hexagonal intermetallic Y3Mg3Ir2Cu (#189); r²SCAN; NN Mg–Cu separation: 2.68 Å; NN Mg–Ir separation: 2.82 Å; NN Y–Ir separation: 2.97 Å
Li(N2H4)(BH4) (Cc); r2SCAN+rVV10; NN N–H separation: 1.02 Å; NN B–H separation: 1.21 Å; NN Li–H separation: 1.96 Å